Computed values

Task: estimate the PBEsol result for YZrRh (Pnma).
Answer: bulk elastic modulus 101 GPa

Task: estimate the r²SCAN+U result for rhombohedral bismuth copper iron oxide (Bi2CuFeO6) (R3).
Answer: calculated E_gap 0.46 eV

Q: What does r²SCAN+rVV10 give for cubic rubidium bismuth oxide (RbBiO3) (Pm-3m)?
A: The bulk elastic modulus is 107 GPa.

Q: What does r2SCAN give for orthorhombic CdCsRbSe4Si (Pca21)?
A: The shear modulus μ is 10 GPa and the modulus of elasticity in tension is 27 GPa.

Task: estimate the r²SCAN+rVV10 result for KAl2GeAs (P2/m).
Answer: ΔHf -0.44 eV per atom

Q: What does HSE06 give for tetragonal copper gallium selenide (CuGaSe2) (P-4m2)?
A: The calculated smallest direct gap is 0.95 eV.
Experimentally, CuGaSe2 (chalcopyrite, I-42d) has a band gap of 1.7 eV (298 K).

Q: What does r2SCAN give for monoclinic Cu3Ge15O26 (Cm)?
A: The plasma frequency anisotropy ωp,mid/ωp,max along the principal axes is 0.90, the solar-weighted absorptance of a planar surface is 76 %, the T_vis (daylight, 200 nm thick film) is 2 %, the negative of the ratio of the real to the imaginary part of the permittivity at 555 nm is 0.00, the spectral reflectance at 555 nm is 20 % and the polarised reflectance contrast ΔR at 555 nm is 3 points.

Q: What does the bands' velocities (r²SCAN, with PBEsol's spin-orbit correction) give for rhombohedral SbSc2Te (R-3m) (spin-orbit: if heavy)?
A: The unscreened plasma frequency (r2SCAN, spin-orbit corrected where applicable) is 4.05 eV.

Task: estimate the r2SCAN result for trigonal zinc hafnium nitride (ZnHfN2) (P3m1).
Answer: ΔHf -1.17 eV per atom

Q: What does r2SCAN give for the (0001) face of rhombohedral barium hafnium sulfide (BaHfS3) (R-3)?
A: The surface energy per unit area is 0.42 J/m2.

Q: What does r2SCAN give for rhombohedral CHfNZr (R3m)?
A: The ΔHf is -1.55 eV per atom.

Task: estimate the r²SCAN+rVV10 result for tetragonal intermetallic Mg6Nb2Zn (P4/nmm).
Answer: total magnetic moment per atom 0.00 Bohr magnetons per atom

Task: estimate the isotropic Eliashberg theory in r²SCAN result for monoclinic yttrium niobium carbide (YNb5C6) (C2/m) (spin-orbit: if heavy).
Answer: r2SCAN superconducting transition temperature from isotropic Eliashberg theory including any spin-orbit correction 11.8 K

Task: estimate the PBEsol result for Hf7C5Cl4 (P-3m1).
Answer: ΔHf -1.34 eV per atom

Task: estimate the r2SCAN result for rhombohedral hafnium niobium mercury boride (Hf2NbHgB4) (R-3m).
Answer: formation energy ΔEcp relative to the most competing phases 76 meV per atom

Task: estimate the r2SCAN result for tetragonal intermetallic IrGa3 (P42/mnm).
Answer: V/N 17.6 Å3/atom

Task: estimate the r2SCAN result for Ca3NdTbTe3Se2 (R3m) (remark: 4f moments left out).
Answer: total magnetic moment per atom 0.00 Bohr magnetons per atom

Q: What does r2SCAN give for trigonal Ge31Si (P3m1)?
A: The D_calc is 5.20 g cm⁻³, the formation energy ΔEcp relative to the most competing phases is 4 meV per atom and the energy of cohesion is 3.90 eV per atom.

Q: What does r²SCAN+rVV10 give for half-Heusler NbIrGe (F-43m)?
A: The ΔHf is -0.71 eV per atom.

Q: What does r2SCAN give for tetragonal intermetallic Mn5FeGa2 (P-4m2)?
A: The largest site-resolved magnetic moment is 3.67 μB, the volume magnetization μ0M is 0.33 T, the magnitude of the spin polarisation of the Fermi-level density of states is 61 % and the energy of the lowest non-ferromagnetic order relative to the ferromagnetic state is -94 meV per magnetic atom.

Q: What does r2SCAN give for ZnGa4ON4 (P63mc)?
A: The ΔHf is -0.83 eV per atom.

Task: estimate the DD-r²SCANH with spin-orbit coupling result for monoclinic AsKS2 (Cc).
Answer: calculated E_gap 3.62 eV

Q: What does strained cells' stresses (r²SCAN) give for triclinic copper tungsten oxide (Cu2WO4) (P-1)?
A: The input longitudinal modulus for the AMSET calculation is 94 GPa.

Task: estimate the r²SCAN+U result for tetragonal Ba2CuO6Te (I4/mmm).
Answer: D_calc 6.85 g cm⁻³ and formation energy ΔEcp relative to the most competing phases 7 meV per atom